Simulation summary

Crystal, Symmetry, Method, Result
NbCrMn, "Imma, #74", r2SCAN, shortest Cr–Cr distance 2.42 angstrom; nearest-neighbour bond length d(Cr–Mn) 2.45 angstrom; nearest-neighbour bond length d(Nb–Cr) 2.85 angstrom
Co2Ta2O7, C2/m, r2SCAN+U, nearest-neighbour bond length d(Ta–O) 1.84 angstrom; nearest-neighbour bond length d(Co–O) 2.02 angstrom
C23H16, P21, r2SCAN+rVV10, nearest-neighbour bond length d(C–H) 1.08 angstrom; shortest C–C distance 1.37 angstrom
NiPt6Al, "Fmmm, #69", r2SCAN, nearest-neighbour bond length d(Ni–Pt) 2.67 angstrom; nearest-neighbour bond length d(Pt–Al) 2.67 angstrom; shortest Pt–Pt distance 2.70 angstrom
Ce2RhN3, "Immm, #71", r2SCAN, nearest-neighbour bond length d(Rh–N) 1.96 angstrom; nearest-neighbour bond length d(Ce–N) 2.27 angstrom
Na3Mn2SbS6, "C2/m, #12", r2SCAN, nearest-neighbour bond length d(Sb–S) 2.52 angstrom; nearest-neighbour bond length d(Mn–S) 2.60 angstrom; nearest-neighbour bond length d(Na–S) 2.84 angstrom
Ra2Cu2NpS5, "C2/m, #12", r2SCAN, nearest-neighbour bond length d(Cu–S) 2.31 angstrom; nearest-neighbour bond length d(Np–S) 2.67 angstrom; nearest-neighbour bond length d(Ra–S) 3.15 angstrom
C11H10Cl2N2O4, "P-1, #2", r2SCAN+rVV10, nearest-neighbour bond length d(H–O) 1.00 angstrom; nearest-neighbour bond length d(H–N) 1.02 angstrom; nearest-neighbour bond length d(C–H) 1.08 angstrom; nearest-neighbour bond length d(C–O) 1.23 angstrom; nearest-neighbour bond length d(C–N) 1.30 angstrom; shortest C–C distance 1.38 angstrom
C10H10Br2Cl6N2Sn, "P2_1/c, #14", r2SCAN+rVV10, nearest-neighbour bond length d(N–H) 1.03 angstrom; nearest-neighbour bond length d(H–C) 1.08 angstrom; nearest-neighbour bond length d(N–C) 1.34 angstrom; nearest-neighbour bond length d(C–Br) 1.87 angstrom; nearest-neighbour bond length d(H–Cl) 2.22 angstrom; nearest-neighbour bond length d(Sn–Cl) 2.44 angstrom
C11H19Cl2NO3RuS2, P-1, r2SCAN+rVV10, nearest-neighbour bond length d(H–C) 1.08 angstrom; nearest-neighbour bond length d(C–O) 1.25 angstrom; nearest-neighbour bond length d(N–C) 1.33 angstrom; nearest-neighbour bond length d(O–S) 1.49 angstrom; nearest-neighbour bond length d(Ru–O) 2.07 angstrom; nearest-neighbour bond length d(Ru–Cl) 2.39 angstrom
Ba3CuFe2O9, "C2/m, #12", r2SCAN+U, nearest-neighbour bond length d(Fe–O) 1.79 angstrom; nearest-neighbour bond length d(Cu–O) 1.93 angstrom; nearest-neighbour bond length d(Ba–O) 2.74 angstrom
Na2(NH3)8P3H3, "P2_1/m, #11", r2SCAN+rVV10, nearest-neighbour bond length d(N–H) 1.02 angstrom; nearest-neighbour bond length d(P–H) 1.43 angstrom; nearest-neighbour bond length d(Na–N) 2.46 angstrom
Ce5CmP6, "C2/m, #12", r2SCAN+rVV10, shortest Cm–P bond length 2.91 angstrom; nearest-neighbour bond length d(Ce–P) 2.93 angstrom
Ni8Sb, "I4/mmm, #139", r2SCAN, shortest Ni–Ni distance 2.41 angstrom; nearest-neighbour bond length d(Ni–Sb) 2.57 angstrom
MgZn7, Fm-3m, r2SCAN, nearest-neighbour bond length d(Mg–Zn) 2.77 angstrom; shortest Zn–Zn distance 2.77 angstrom
CsRbF3, "Cm, #8", r2SCAN, shortest F–F distance 1.94 angstrom; nearest-neighbour bond length d(Rb–F) 2.78 angstrom; nearest-neighbour bond length d(Cs–F) 2.89 angstrom
CaMg4Pt2, "P4_2/mnm, #136", r2SCAN, nearest-neighbour bond length d(Mg–Pt) 2.69 angstrom; nearest-neighbour bond length d(Ca–Pt) 3.09 angstrom
TlV2SbO8, "Pnma, #62", r2SCAN, nearest-neighbour bond length d(V–O) 1.60 angstrom; nearest-neighbour bond length d(Sb–O) 1.96 angstrom; nearest-neighbour bond length d(Tl–O) 2.68 angstrom
BiInSe2, "R-3m, #166", r2SCAN+rVV10, nearest-neighbour bond length d(Bi–Se) 2.98 angstrom; nearest-neighbour bond length d(In–Se) 3.10 angstrom
LaPd4In6, "P-6m2, #187", r2SCAN, nearest-neighbour bond length d(Pd–In) 2.72 angstrom; nearest-neighbour bond length d(La–In) 3.43 angstrom
YMnPt6, P4/mmm, r2SCAN, nearest-neighbour bond length d(Mn–Pt) 2.76 angstrom; shortest Pt–Pt distance 2.76 angstrom; nearest-neighbour bond length d(Y–Pt) 2.84 angstrom
SrGaSn, "P-6m2, #187", r2SCAN, nearest-neighbour bond length d(Ga–Sn) 2.63 angstrom; nearest-neighbour bond length d(Sr–Sn) 3.55 angstrom
CaYRhPt, "F-43m, #216", r2SCAN, nearest-neighbour bond length d(Ca–Pt) 2.97 angstrom; nearest-neighbour bond length d(Ca–Rh) 2.97 angstrom; nearest-neighbour bond length d(Y–Rh) 2.97 angstrom
Mg7Ag3, C2/m, r2SCAN, nearest-neighbour bond length d(Mg–Ag) 2.76 angstrom